First-principles data

formula	symmetry	system	theory	remark	result
TaVO5	Pnma	-	r2SCAN+rVV10	-	shear modulus 45 GPa; Young's modulus 121 GPa
UHf3C4	Pmmm, no. 47	(010) facet	r2SCAN	-	surface energy 1.76 J/m2
Ru3Rh3Pt4Ge2	P3m1, no. 156	-	r2SCAN+rVV10	the magnetic order is undecided	net moment 0.17 μB/atom
Ti2TcNi2Ga	P-3m1	-	r2SCAN	-	energy of formation -0.56 eV/atom
TlPb3HfNb3O13	R3, no. 146	-	HSE06	-	computed band gap 2.77 eV
Ta2NbW5Os	C2/m	(60-1) surface	r2SCAN	-	surface energy 3.26 J/m2
Y18Al13Zr18N27	P-3m1, no. 164	no spin	r2SCAN	-	density 5.72 g/cm³; cohesive energy 6.11 eV/atom; states at Fermi level 0.246 per eV per atom
Bi2(SO4)3	C2/c	-	r2SCAN	-	bulk modulus 40 GPa
TiCu4Po4	P-43m	-	HSE06	-	computed band gap 1.33 eV
MgCd7Te8	F-43m	-	r2SCAN+rVV10	-	net moment 0.00 μB/atom
TlCo2PtO6	Cmcm, no. 63	-	r2SCAN	-	shear modulus 33 GPa; Young's modulus 85 GPa
BeCdSn2P4	I-4, no. 82	-	r2SCAN	-	shear modulus 41 GPa; Young's modulus 104 GPa